Calculated properties

We ran r2SCAN on the (211) surface of Ho2Cu2Zn (P4/mbm) and found that its work function is 3.50 eV.

We ran r2SCAN on ErCu2Ge2 (#139) and found that its bulk modulus is 114 GPa.

When pyrochlore La2Hf2O7 (#227) is calculated with the study of doping limits (r2SCAN, against HSE06's band edges), the p-type doping limit above the valence-band top is 1.18 eV and the n-type doping limit below the conduction-band bottom is 0.80 eV.

We ran r2SCAN+rVV10 on Y2O2Se (#164) and found that its formation energy is -3.47 eV/atom.

When the (151) surface plane of TiGaSi (#63) is calculated with r2SCAN, the work function is 4.11 eV.

We ran r2SCAN on Y2ScCu4Ge4 (#71) and found that its mean energy of a set of vacancies is 1.65 eV.

We ran r2SCAN+rVV10 on the (012) surface plane of ordered Sb2Se1.5S1.5 (#26) and found that its surface energy is 0.31 J/m2.

When Ag2BeSnSe4 (#82) is calculated with r2SCAN, the density is 5.59 g/cm³, the energy above competing phases is 1 meV/atom and the cohesive energy is 3.32 eV/atom.

When ErIrP (#62) is calculated with r2SCAN (remark: 4f levels left out), the computed band gap is 0.00 eV.

When CaV5O7 (#4) is calculated with r2SCAN+U, the formation energy is -2.48 eV/atom.

We ran the study of a defect (r2SCAN+rVV10, against HSE06's band edges) on the Cl interstitial (Cl(i)) in ordered Hg0.75Cd0.25Te (#215) and found that its defect's formation energy in mid-gap, under the growth that favours it is 1.34 eV and its interstitial's formation energy in mid-gap, from its element is -0.29 eV.

We ran r2SCAN+rVV10 on Fe4Co5 (#139) and found that its density is 8.53 g/cm³, its energy above competing phases is 52 meV/atom, its cohesive energy is 5.10 eV/atom and its states at Fermi level is 0.61 per eV per atom.

We ran r2SCAN+rVV10 on the (100) surface of Ca2V3O8 (C2/m) (against: GaAs) and found that its semilocal ionisation energy is 1.89 eV and its semilocal electron affinity is 1.54 eV.

We ran r2SCAN on La3Ni2Ga3 (#63) and found that its net magnetic moment is 0.00 μB/atom.

We ran r2SCAN+rVV10 on the (100) surface plane of La3Pt4Ga7 (#12) and found that its surface energy is 1.35 J/m2.

We ran r2SCAN on AgBe15Ge16P32 (#81) and found that its volume is 17.7 Å³/atom.

We ran r2SCAN on the (110) surface of Tl2MgSnS4 (I-42m) (remark: may be polar) and found that its surface energy is 0.62 J/m2.

We ran r2SCAN on Sc17Ir6ReO36 (#1) and found that its volume is 11.7 Å³/atom.

We ran r2SCAN on a neutral O monovacancy (V(O)) in AlTi2O5 (#63) (oxygen-rich environment) and found that its formation energy is 6.01 eV.

We ran r2SCAN on the Br interstitial (Br(i)) in Zr2GaC MAX phase (remark: with one Ga atom pushed out of its site, with the framework broken) and found that its binding energy of one added Br atom is 1.82 eV.

When the Ne interstitial (Ne(i)) in Pt5In (#65) is calculated with r2SCAN, the binding energy of one added Ne atom is -6.38 eV, the volume that one added Ne atom takes up is 21.2 Å³ and the change of the cell's net moment with one Ne atom added is 0.00 μB.

When the (20-1) surface plane of Cu2ZnGeTe3S (#8) is calculated with r2SCAN, the surface energy is 0.40 J/m2.

We ran r2SCAN+rVV10 on In3Se4 (#166) and found that its barrier to sliding is 1.63 meV/Å² and its barrier to sliding, at the harder gap if there are two is 1.63 meV/Å².

When Pd8Au3 (#12) is calculated with r2SCAN, the bulk modulus is 175 GPa.

We ran HSEsol on Li17RhTa18O36 (#164) and found that its density is 9.93 g/cm³ and its energy above competing phases is 74 meV/atom.

As measured, Sm2S3 (phase not stated) has a formation enthalpy of -1058 kJ/mol, or -2.193 eV/atom (298.15 K). When Sm2S3 (#62) is calculated with HSE06+D3, the formation energy is -2.46 eV/atom.

We ran r2SCAN on Hf4CN3 (#166) and found that its formation energy is -1.75 eV/atom.

When Zr2PdAl2 (#55) (nonmagnetic calculation) is calculated with r2SCAN, the formation energy is -0.67 eV/atom.

When Cu3TiS4 (I-42m) is calculated with r2SCAN+rVV10 (remark: with most of the surface rearranged), the elongation of the equilibrium shape is 1, the flatness of the equilibrium shape is 1.06, the mean surface energy of the equilibrium shape is 0.61 J/m², the formation energy of a 5 nm particle is -0.642 eV per atom, the sphericity of the equilibrium shape is 0.95 and the share of the equilibrium shape on {001} is 13.9 %.

When a neutral Ni monovacancy (V(Ni)) in schafarzikite-type NiSb2O4 (nickel-rich environment) is calculated with r2SCAN+U, the formation energy is 4.68 eV.

We ran r2SCAN on Sr23GeNb4O32 (#8) and found that its volume is 17.4 Å³/atom.

When CrVO4-type VPO4 is calculated with r2SCAN+U+rVV10, the gain of a spin spiral over the lowest collinear order is 0.2 meV per magnetic atom.